DFT results

According to r²SCAN+rVV10, C21H14N2O3 [P21] has a mean Bader effective charge QB of C of 0.23 e, a mean Bader effective charge QB of H of 0.08 e, a mean Bader effective charge QB of O of -1.16 e and a mean Bader effective charge QB of N of -1.29 e.